First-principles data

We ran HSE06 ΔSCF on r2SCAN+rVV10 geometries on a Cl atom (bonded to Si of the surface) of reacted ZrCl4 (split into Cl3Zr (on O) and Cl (on Si)) on a-SiO2 (4.1 Si-CH3/nm²) (at a coverage of 0.69/nm²) (remark: its lab check passed, but had no case like this; one small patch, and a learned potential made the glass; other products may be lower) and found that its Cl 2p3/2 BE (vs. E_vac of the adsorbate-free surface, one-point calibration to experiment) is 204.69 eV.